DFT results

| compound | symmetry | case | method | remark | result |
|---|---|---|---|---|---|
| WAlO4 (tungsten aluminum oxide) | Cmmm | (1 0 0)-oriented surface, thickness t = 9.5 Å | PBEsol | - | theoretical VBM–CBM gap 0.00 eV |
| MgSnO2 | Ama2 | N substituting for O (next to 1 Mg and 3 Sn), 1 in 16 | r²SCAN | - | total magnetization of the cell 1 μB; largest on-site spin moment 0.272 μB |
| (1 0 1) alpha-tellurium(IV) oxide surface | - | thickness t = 12.2 Å | WC | doubtful: it includes the strain energy of another functional's geometry | surface energy σ 0.59 J m⁻² |
| BaMg2S3 (barium magnesium sulfide) | Immm | neutral Ba vacancy, 30 atoms per supercell | LDA | doubtful | total magnetization of the cell 0.001 μB |
| Y3SbO6 | R-3 | - | r²SCAN | - | cell parameter a 9.630 angstrom; lattice parameter c 11.34 angstrom; density ρ 5.300 g/cc; average distance from each atom to its closest neighbor 2.247 angstrom; avg. distance from Sb to its 6 NNs 2.289 angstrom |
| SmTlS2 | R-3m | Bi substituting for Sm, 1 in 7 | PET-OMat-S (machine-learned potential) | - | ΔE_sub 4.24 eV |
| La3YO6 | R-3 | Lu substituting for La, 1 in 12 | SG4 | - | theoretical largest gap near EF 3.749 eV; theoretical ε(lowest unoccupied) − ε(highest occupied) 3.749 eV |
| HfFePtAl intermetallic | F-43m | (1 1 0)-oriented surface, thickness t = 4.4 Å | HSE06 | - | theoretical VBM–CBM gap 0.00 eV |